Simulation summary

arsenic monosulfide (#15) (pressure: 1.5 GPa) was studied in DFT (r2SCAN) (remark: doubtful), where its mean electron mass equals 0.56 electron masses.